DFT results

Within HSEsol, Ta3NbSe8 (R-3m) (remark: doubtful: it includes the strain energy of another functional's geometry) is found to have an alloy formation enthalpy from the R-3m parent compounds TaSe2 and NbSe2 of -1.400 meV/atom.